Calculated properties

Compound & Space group & Functional & Volume [Å³ per atom] \\
\hline
CaSbAs & Cmcm, No. 63 & r2SCAN+rVV10 & 25.5 \\